crystal; space group; case; functional; remark; isotropic ¹⁷⁷Hf hyperfine coupling a [MHz]; axial ¹⁷⁷Hf hyperfine coupling b (A∥ = a + 2b) [MHz]
polar orthorhombic HfO2; No. 29; Y–F defect pair (Y(Hf)–F(O)), charge +1, spin 1/2, on the O site with 3 Hf at a mean 2.10 Å, about C1 symmetry, nucleus: Hf with 7 O at 2.04 to 2.22 Å, 2.17 Å from the atom with the most spin; r2SCAN on HSE06 geometries; "the electron may be partly the host's own; the isotropic part lacks core polarization"; -18.9; 0.59